{"formula": "monoclinic Y4AlGaN6", "sg": "C2/m, no. 12", "xc": "B3PW91", "remark": "doubtful: it includes the strain energy of another functional's geometry", "mixing energy relative to Y2AlN3 and Y2GaN3 in the Immm structure [meV atom⁻¹]": -6.779}